DFT results

Task: estimate the DFT-r2SCAN result for Tb2Al3C3H2 in P6_3/mmc (remark: 4f levels left out).
Answer: calculated band gap 0.00 eV

Task: estimate the DFT-r2SCAN result for RbKSnO3 in C2/c.
Answer: calculated band gap 2.81 eV